Computed values

According to r²SCAN, cubic SrTiO₃ (Pm-3m) with Nb/(Nb+Ti) = 3.7% (6.2×10²⁰ cm⁻³) (periodic array of neutral dopants, at the undoped r2SCAN lattice) (remark: not checked against measurements; forms that distort the whole host were lower) has a spin-orbit correction to the Fermi energy measured from the conduction band minimum of the undoped host with rigid bands at the same electron density of 0.009 eV.

According to r2SCAN ΔSCF on r2SCAN+rVV10 geometries, an N atom (bonded to 3 H, and to Zr of the surface; donating an H bond to O) of intact adsorbed NH3 on clean (-111) face of ZrO₂ in the monoclinic phase (coverage 0.75 per nm²) (remark: its lab check passed, but had no case like this) has a N 1s binding energy (referenced to the vacuum level of the adsorbate-free surface, calibrated to one measured line) of 405.48 eV.

According to BEEF-vdW on rev-vdW-DF2 geometries, an ordered monolayer of the carboxylic acid C12H25NO2 (R-COOH → RCOO* + ½ H2, R = 11-aminoundecyl) on (110) face of bare molybdenum (4.77 molecules per nm², 1 per cell) (remark: this kind of calculation missed its lab check; such changes were mostly too negative; a carboxylate has bent over, and binds through its carbon too) has a work function shift ΔΦ on coating of -1.47 eV.

According to G0W0@ωB97X-D3(BJ)//ωB97X-D3(BJ), gaseous Cu(acac)(thf) (name: (acetylacetonato)(tetrahydrofuran)copper) (remark: not checked against measurements) has an ionization energy of occupied level 13, counted from the highest, degenerate levels grouped of 13.0 eV, an ionization energy of occupied level 14, counted from the highest, degenerate levels grouped of 13.2 eV, an ionization energy of occupied level 15, counted from the highest, degenerate levels grouped of 13.7 eV, an ionization energy of occupied level 16, counted from the highest, degenerate levels grouped of 13.7 eV, an ionization energy of occupied level 17, counted from the highest, degenerate levels grouped of 14.4 eV and an ionization energy of occupied level 18, counted from the highest, degenerate levels grouped of 14.9 eV.

At the r²SCAN level, a Ga vacancy near the interface of pseudomorphic Al0.5Ga0.5N on GaN(0001) (6.2 Å into the GaN from interface 1, the Ga face, (0001), of GaN against Al0.5Ga0.5N, at a site bonded to 4 N, Fermi level at the VBM of GaN, against α-Ga) (remark: one site in one model; not checked against measurements) shows a formation energy of the defect with charge q = 0 of 7.45 eV, a formation energy of the defect with charge q = -1 of 8.39 eV, a formation energy of the defect with charge q = -2 of 9.73 eV and a formation energy of the defect with charge q = -3 of 11.49 eV.

At the HSE06 ΔSCF on r2SCAN+rVV10 geometries level, an O atom (bonded to H and O; accepting an H bond from O, donating an H bond to O) of intact adsorbed H2O2 on hydroxylated monoclinic HfO₂ (001) facet with 7.6 μ-OH groups per nm² (coverage 0.95 per nm²) (remark: its lab check passed, but had no case like this; less sure, as electrons probably drifted into a level that the hole pulls down) shows an O 1s binding energy (referenced to the vacuum level of the adsorbate-free surface, calibrated to one measured line) of 538.75 eV and an O 1s relative binding energy (substrate line set to zero) of 3.44 eV.

At the HSE06 (partly with r2SCAN force constants) + T-matrix level, a Cl_P center in zincblende boron phosphide (charge +2) (remark: not checked against measurements; from a small supercell, whose images affect the defect strongly) shows a lowest resonance frequency in phonon scattering from the phase shifts, including broad resonances of 4.3 THz.

According to r2SCAN ΔSCF on r2SCAN+rVV10 geometries, a C atom (bonded to 3 H and S) of intact adsorbed MeSH on TaN(100) (cubic, clean, distorted) (coverage 0.65 per nm²) (remark: not checked against measurements; the thin slab distorts; the surface is metastable, as it has a lower form; the slab is probably too thin, so it may be 0.4 eV off) has a core-level C 1s binding-energy shift (relative to C bonded to 3 H and S in gaseous MeSH, after adding the adsorbate-free surface's work function) of -2.11 eV, an initial-state part of the C 1s shift (relative to C bonded to 3 H and S in gaseous MeSH, after adding the adsorbate-free surface's work function) of 0.87 eV and a final-state (screening) part of the C 1s shift (relative to C bonded to 3 H and S in gaseous MeSH, after adding the adsorbate-free surface's work function) of -2.98 eV.

According to ωB97M-V/SMD//B3LYP-D4, the intermediate in the aqueous cleavage of the Si-N bond of Si(OSi(OH)3)(OH)2-NHSiH3 (a cluster model of nitride with silica on it) by HF with H3PO4 (3 further explicit waters, etchant at 1 mol/L, its parts already together, associative path; at this point: adduct) has a Wiberg bond index of the Si–N bond to the leaving group of 0.39, a net atomic charge of the silicon centre from intrinsic atomic orbitals of 1.91 e, a charge of the departing N atom in the intrinsic atomic orbital basis of -0.95 e and a Wiberg bond order (WBO) of the new silicon–fluorine bond of 0.52.

At the r2SCAN+rVV10 with HSE06 band edges level, a Ptᵢ center in cristobalite-like germanium diselenide (I-42d) (in the growth that favours it most, with chemical potentials relative to the elements of -1.09 eV for Pt) (remark: a lower state may be missing; not checked against measurements) shows a formation energy (charge -4, Fermi level at VBM) of 10.30 eV and a formation energy (EF = Eg/2) of 1.89 eV.

According to transition-state theory with Eckart tunneling on ωB97M-V//ωB97X-D3(BJ), the gas-phase addition W((CH₃)₃CN)2(N(CH₃)₂)2 + H₂O → W((CH₃)₃CNH)((CH₃)₃CN)(N(CH₃)₂)2(OH) (remark: not checked against measurements; may be far slower at low pressure) has a decadic logarithm of the fraction of reactive collisions in the infinite-pressure limit at 100 °C of -10.1, a decadic logarithm of the fraction of reactive collisions in the infinite-pressure limit at 200 °C of -9.2, a decadic logarithm of the fraction of reactive collisions in the infinite-pressure limit at 300 °C of -8.6 and a decadic logarithm of the fraction of reactive collisions in the infinite-pressure limit at 400 °C of -8.0.

At the HSE level, interstitial O near the interface of orthorhombic Hf0.5Zr0.5O2(100) on amorphous SiO2 (1.3 Å into the amorphous SiO2 from interface 1, bonded to 1 O + 1 Si at charge 0, bonded to 1 Hf + 1 Si at charge -2) (remark: one site in one model; a metastable level; this method missed its lab check) shows an ε(0/-1) above the valence band of orthorhombic-phase Hf₀.₅Zr₀.₅O₂ of 2.82 eV, a (0/-1) charge transition level relative to the o-Hf₀.₅Zr₀.₅O₂ CBM, measured downward of 2.74 eV, an ε(0/-1) − E_VBM, a-SiO₂ of 3.36 eV, a trap depth below the conduction band of amorphous SiO₂, 0/-1 transition of 4.11 eV, an ε(-1/-2) above the valence band of orthorhombic-phase Hf₀.₅Zr₀.₅O₂ of 1.55 eV and a (-1/-2) charge transition level relative to the o-Hf₀.₅Zr₀.₅O₂ CBM, measured downward of 4.02 eV.

At the ωB97X-D3(BJ) level, the gas-phase protonolysis TS for Mo(CH₂CHCH₂)₄ + HCl → Mo(CH₂CHCH₂)₃Cl + CH₃CHCH₂ (singlet path, step 2 of 2) shows a Mo-C bond length (bond that breaks during the reaction) of 2.52 Å, a Mayer bond order of the Mo–C bond broken in the reaction of 0.96, a H-Cl bond length (bond that breaks during the reaction) of 3.43 Å, a Mayer bond order of the H–Cl bond broken in the reaction of 0.00, a Mo-Cl internuclear distance for the bond formed in going from reactants to products of 4.07 Å and a bond order (Mayer) of the Mo–Cl bond formed on going from reactants to products of 0.05.

At the r²SCAN level, an H atom (neighbours Ga at 1.59 Å (which has 3 O), Zn at 1.96 Å (4 O); nearest O at 2.42 and 2.55 Å) at an O vacancy holding one H (charge -1; as H on metal; the missing O was bonded to 1 Ga and 3 Zn; nearest metals Ga at 1.7 Å, Zn at 1.8 Å, Zn at 2.3 Å, Zn at 2.6 Å and Zn at 3.1 Å) in amorphous Ga-Zn-O with Ga:Zn = 1:5 (remark: such values missed their lab check, which had only other elements; a learned potential made the glass; it may ionize in a larger cell; metals trap two of the electrons, and in HSE06 such forms are almost never as stable as charge +1) shows a NQCC C_Q for ²H of 0.075 MHz and a quadrupolar asymmetry parameter ηQ of 0.10.

At the LAK on r2SCAN geometries level, an In atom (bonded to 6 O; 3.52 Å from the defect) at interstitial H (charge +1; as a hydroxyl; nearest metals Zn at 2.4 Å, Zn at 2.5 Å, In at 2.6 Å, Ga at 2.6 Å and Ga at 2.8 Å) in amorphous In-Ga-Zn oxide (In:Ga:Zn = 4:1:1) (remark: such values missed their lab check, which had only other elements; a learned potential made the glass) shows a ¹¹⁵In quadrupole coupling C_Q (eQV_zz/h) of -101 MHz.

At the HSE06 band edges on the r2SCAN+rVV10 line-up level, a ferroelectric o-phase (Pca21) ZrO₂ (111) layer between two grounded Ru (0001) contacts (6 cation planes thick, hcp Ru strained to fit the film, abrupt single-domain model, polarization counted from cubic fluorite, with 1/2 F added for each outermost cation at its top interface, polarized toward the top interface) (remark: this method missed its lab check; rough, as the potential in the film isn't linear; the film became distorted at an interface) shows an electron barrier Φe at the interface with negative bound polarization charge of 2.16 eV, a conduction-band offset from the electrode Fermi level (P toward the interface) of 2.37 eV, a φBp at the interface where P points from the electrode into the film of 3.45 eV and a p-type SBH (polarization into the interface) of 3.23 eV.

According to RPBE-D3//r2SCAN+rVV10, MoF₆ on the wurtzite ZnO (10-10) surface, bare (coverage 0.75 per nm², intact) (remark: not checked against measurements; at best metastable, as a reacted form is lower in r2SCAN+rVV10; a bond of the surface opens) has an adsorbate binding energy Eb (more negative = stronger binding) of -1.79 eV.

According to optB88-vdW//rev-vdW-DF2, AlH₃Cl on the Al/Cu-terminated (101) facet of the θ phase of CuAl₂ (remark: the same calculation in rev-vdW-DF2 missed its lab check; some starts fell apart, so it may be short-lived) has a formation energy relative to Al(s), HCl(g) and H₂(g) of -1.76 eV.

According to r2SCAN+rVV10, the reaction N-SiHCl2* + NH2 → N-SiCl2(NH2)* + H (ligand's substitution by a radical; following N-H* + SiHCl3 → N-SiHCl2* + HCl; the grafted Si is bonded to one NH of the surface) on β-Si₃N₄(0001) terminated with 6.0 NH₂ and 6.0 NH groups per nm² (1.50 nm² cell) has a Si–N distance for the bond formed in the reaction, in the product of 1.70 Å.

At the HSE06 on r2SCAN geometries level, the P63mc phase of GaN incorporating 1.2×10²¹ Bi atoms per cm³ in place of 2.78% of its N atoms (periodic array of neutral dopants, at the undoped r2SCAN lattice, no spin-orbit coupling) (remark: not checked against measurements) shows a dopant-induced VB edge shift (host-core reference) of -0.152 eV, a fraction of spectral weight preserved at the valence band edge of 80 %, a Bi character at the top of the valence band of 0.9 %, a CBM shift upon doping, with host-core alignment of 0.003 eV, a retained spectral weight at the conduction band minimum (CBM) of 92 % and a bismuth character of the conduction band edge of 0.9 %.

According to RPBE//rev-vdW-DF2, H transfer to the surface (CoH(PF₃)₄* → Co(PF₃)₄* + H*) on the Si-terminated CoSi₂(111) slab with a preadsorbed Cl layer of 5.4 atoms nm⁻² (1.49 nm² cell) (remark: only an estimate, as no saddle converged) has a TS energy vs. gas-phase reactant of 1.39 eV and a transition-state destabilization relative to the clean surface, both energies referenced to the gas (positive = less stable) of -0.20 eV.

At the harmonic transition-state theory on rev-vdW-DF2 level, the reaction RhCl(CO)2* → Rh(CO)2* + Cl* on Si-terminated MnP-type RhSi(011) (axes b < a < c) precovered with 3.8 N(CH3)2 per nm² (1.58 nm² cell) (remark: this method missed its lab check on clean surfaces' barriers; the saddle has no imaginary mode on a rigid slab; may be too fast, as any rise to the separated fragments isn't counted) shows a decadic logarithm of the forward rate coefficient in s⁻¹ at 200 °C of 9.8, a decadic logarithm of the forward rate coefficient in s⁻¹ at 300 °C of 10.3, a decadic logarithm of the forward rate coefficient in s⁻¹ at 400 °C of 10.8 and a log10 of the reactive uptake coefficient at 300 °C, excluding site blocking by the layer of 0.0.

At the HSE level, an Ir_In center in ordered In₀.₅Al₀.₅P (P-4m2) (with the pure elements as reservoirs) (remark: a hybrid suits this metal reservoir poorly; not checked against measurements) shows a formation energy (charge -2, Fermi level at VBM) of 5.11 eV.

According to r2SCAN-D4/SMD//B3LYP-D4, In-N bond breaking by acid hydrolysis (H₃O⁺, aqueous) in the In(OH)₂(H₂O)-NHIn(OH)₂(H₂O) cluster model of InN (3 further explicit waters, etchant at 1 mol/L, hydrolysis) (remark: this method missed its lab check; includes the metal's uptake of water; the metal may hold too few waters; forms with a further bridge, which can be much lower, were left out) has a ΔG(separated reactants → reactant complex) at 25 °C of -91.0 kJ mol⁻¹, a Gibbs energy of the transition state relative to the separated reactants (In-N breaking and H transfer, 25 °C) of -15.6 kJ mol⁻¹ and a Gibbs free energy of the product complex relative to the separated reactants at 25 °C of -107.8 kJ mol⁻¹.

According to optB86b-vdW on r2SCAN geometries, Re migration by the vacancy mechanism in HfB2 (P6/mmm) (on Hf's site, paired with a vacancy of Hf) (remark: the same calculation in r2SCAN missed its lab check; may not be converged with the cell's size) has an activation energy of diffusion at a fixed vacancy concentration of 5.22 eV.

According to PBEsol + non-self-consistent spin-orbit coupling on rescaled r2SCAN geometries, a freestanding 3.11 nm (10-10) film of rhenium (P6₃/mmc) (26 atomic layers, both faces Re-terminated and cut 0.80 Å above the next layer, 300 K, current along [0001]) (remark: not checked against measurements) has a ballistic conductance per unit width at E − EF = -0.2 eV of 38.8 G₀/nm, a ballistic conductance per unit width at E − EF = -0.1 eV of 33.7 G₀/nm, a ballistic conductance per unit width at E − EF = +0.1 eV of 33.2 G₀/nm and a ballistic conductance per unit width at E − EF = +0.2 eV of 32.7 G₀/nm.

According to HISS, a near-interface N dangling bond back-bonded to two Si for Si₃N₄ on polar Al₀.₂₅Ga₀.₇₅N faces (2.6 Å into the amorphous Si3N4 from interface 2, the N face, (000-1), of Al0.25Ga0.75N against Si3N4) (remark: one site in one model; the same calculation in HSE06 missed its lab check) has an energy of the +1/0 transition level relative to the valence-band edge of Al₀.₂₅Ga₀.₇₅N of 2.49 eV and an energy of the 0/-1 transition level relative to the valence-band edge of Al₀.₂₅Ga₀.₇₅N of 2.62 eV.

According to RPBE//rev-vdW-DF2, the reaction Rh(EtCp)(cod)* → Rh(cyclo[CH2CH2CHCHCH2CHCHCH])(EtCp)* + H* on Rh(111) precovered with 5.7 CO per nm² (1.57 nm² cell, cod: 1,5-cyclooctadiene) (remark: the barrier may be too high, as the path starts above the reactants' lowest state) has a reaction barrier measured from the adsorbed reactant of 1.21 eV and a transition-state destabilization relative to the clean surface, both energies referenced to the gas (positive = less stable) of 0.04 eV.

According to HSE, a Pt_Hf center in ordered Hf₀.₅Zr₀.₅O₂ (Pc) (polar orthorhombic phase, Hf and Zr in alternate (001) planes, charge -3, spin 1/2, about C1 symmetry, nucleus: O with 2 Zr at 2.08 to 2.13 Å and 1 Hf at 2.14 Å, 2.71 Å from the atom with the most spin) (remark: this charge is never the stable one) has a principal component of A(¹⁷O) with the smallest absolute value of -7.78 MHz, a principal component of A(¹⁷O) with the second-largest magnitude of -7.79 MHz, a largest-magnitude principal value of the ¹⁷O hyperfine tensor of -11.6 MHz and an A_iso^core(¹⁷O) of 0.54 MHz.

According to r2SCAN+rVV10, the reaction In(CH3)2* → InCH3* + CH3* (decomposition of an adsorbed fragment; the group's CH3 moves to a surface As atom that is bonded to its site, and its In atom bonds to a surface As atom that is two bonds from its site) at a threefold atom at the trench's edge and the dimer atom that it bears (Ga-CH3 and As-In(CH3)2) on otherwise clean GaAs(001)-β2(2×4) (2.55 nm² cell) (remark: other bonds change too; the saddle covers only part of the step; the surface rearranged as it relaxed) has a R(C-As) in the transition-state geometry, new bond of 2.22 Å, a R(In-As) in the transition-state geometry, new bond of 2.81 Å, a R(In-C) in the transition-state geometry, bond broken of 2.68 Å and a lower bound on the imaginary frequency of the transition state of 136 1/cm.

According to HSE, As_Ge–Si_Ge in tetragonal germanium dioxide (charge 0, spin 1/2, about C2v symmetry, nucleus: Ge with 6 O at 1.87 to 1.92 Å, 2.93 Å from the atom with the most spin) (remark: this charge is never the stable one; the sign means little, as η is near 1) has a CQ(⁷³Ge) of 17.9 MHz and an electric field gradient asymmetry parameter of 0.95.

At the r2SCAN+rVV10 level, the reaction H* + H* → H2(g) (recombinative desorption) at two top atoms that face each other across a trough (In-H and N-H) on otherwise clean InN(10-10) (1.61 nm² cell) shows a QTAIM (Bader) charge of the reacting In atom at the transition state of 1.48 e and a QTAIM (Bader) charge of the reacting N atom at the transition state of -1.43 e.